Calculations on Na_Ta in a-Ta50Si20N30 (mean value over the sites sampled) with RPBE on r²SCAN geometries (remark: not checked against measurements; a learned potential made the glass; some hops differ from the host atom's; sites were chosen for an easy hop of the host's atom) yield a vacancy binding energy, Eb, with a neighbouring Ta vacancy (positive if attractive) of 0.53 eV. With DFT-r2SCAN, we obtain for vacancy-mediated migration of Al in Nb (columbium) in Im-3m (Nb-site substitutional–vacancy pair, vacancy also on the Nb site) (remark: this method missed its lab check on differences between solutes) an Ea for diffusion, equilibrium cv of 3.42 eV and an activation energy for diffusion with a frozen-in vacancy concentration of 0.63 eV. Calculations on the electron-attachment-induced cleavage of vapor-phase Si(O)HBr into neutral SiOBr and the atomic hydrogen anion with ωB97M-V//ωB97X-D3(BJ) (remark: not checked against measurements) yield a thermochemical threshold at 0 K of 2.70 eV. With LAK on r²SCAN geometries, we obtain for a Ga atom (bonded to 4 O at 1.83 to 1.86 Å) in amorphous In-Ga-Zn-O (In:Ga:Zn = 1:2:1) (quenched structure 3, no defects) (remark: such values missed their lab check; a learned potential made the glass) a quadrupole interaction constant C_Q of the ⁷¹Ga nucleus of 10.0 MHz. Calculations on Ti substituting for Zr (Ti(Zr)) in monoclinic zirconium oxide in P21/c (charge +2, spin 1, about C1 symmetry, nucleus: O with 3 Zr at 2.02 to 2.24 Å, 2.73 Å from the atom with the most spin) with DFT-HSE06 (remark: a lower, rearranged state exists) yield a Np↑ − Np↓ in the atom's PAW sphere of 0.059 electrons. With optB88-vdW//rev-vdW-DF2, we obtain for CH3O* → HCHO* + H* on Co(0001) (remark: the same calculation in rev-vdW-DF2 missed its lab check) an ETS − EIS, with the adsorbed reactant as initial state of 1.00 eV. With PBEsol on r²SCAN+rVV10 geometries, we obtain for a free-standing Hf0.5Zr0.5O2 slab (parent phase: polar orthorhombic Pca21, orientation: (011), cation layers: 8) (polar along c, Hf and Zr ordered in alternate layers, positive face carrying 1 extra OH⁻ and negative face 1 extra H⁺ per 37 Å²) (remark: not checked against measurements; rough, as the bare film leaves this phase) a reaction energy relative to the bare film per pair of charges added to the surfaces, with uptake of H2O (negative if favorable) of -0.872 eV. Calculations on the reaction O-H* + ZrCp(NMe2)3 → O-Zr(NMe2)3* + CpH (ZrCp(NMe2)3 = (cyclopentadienyl)tris(dimethylamido)zirconium) on amorphous SiO2 surface bearing 4.1 OH groups per nm² (surface cell area 1.45 nm²) with HSE06-D3(BJ)//r²SCAN+rVV10 (remark: r2SCAN+rVV10 missed its lab check on barriers; a lower path may exist; one patch of a glass that a learned potential made; the saddle may be that of another motion; the slab has a lower form) yield an activation energy from the adsorbed state of 1.43 eV and a saddle-point energy relative to the isolated reactants of 0.04 eV. Calculations on the gas-phase oxidative addition Ru(acac)2(CO) + NH3 → RuH(acac)2(NH2)(CO) (acac: acetylacetonate) with transition-state theory with Eckart tunneling on ωB97M-V//ωB97X-D3(BJ) (remark: this method missed its lab check on rates; may be far slower at low pressure; the pair may be trapped as a complex) yield a base-10 logarithm of the limiting high-pressure rate constant k∞ in cm³ molecule⁻¹ s⁻¹ at 100 °C of -42.1, a base-10 logarithm of the limiting high-pressure rate constant k∞ in cm³ molecule⁻¹ s⁻¹ at 200 °C of -36.0, a base-10 logarithm of the limiting high-pressure rate constant k∞ in cm³ molecule⁻¹ s⁻¹ at 300 °C of -32.0 and a base-10 logarithm of the limiting high-pressure rate constant k∞ in cm³ molecule⁻¹ s⁻¹ at 400 °C of -29.1. Calculations on the reaction SbHCl⁺(g) → SbH⁺(g) + Cl(g) with ωB97M-V//ωB97X-D3(BJ) (remark: not checked against measurements) yield a 0 K dissociation energy of 3.27 eV. With LC-ωPBE-D3(BJ)/SMD//B3LYP-D4 with no outer waters, we obtain for the aqueous conversion of [Zn(C2H3O2)2(H2O)4] (octahedral, singlet, ligand bound by 2 carboxyl O) to [Zn(C2H3O2)2(H2O)3] (octahedral, singlet, ligand bound by 3 carboxyl O) (balanced by liquid water; ligand, in any protonation state: acetate) (remark: not checked against measurements) a ΔG° at 25 °C of -9.8 kJ mol⁻¹. Calculations on a single gas-phase pair of neutral Ca and Zn atoms (collision: head-on, energy: CM frame, electronic state: lowest found) with scalar-relativistic MP2 (remark: not checked against measurements) yield a r_min at 1 eV of 2.505 Å, a r_min at 3 eV of 2.119 Å, a r_min at 100 eV of 0.969 Å, a r_min at 300 eV of 0.722 Å and a r_min at 1000 eV of 0.517 Å.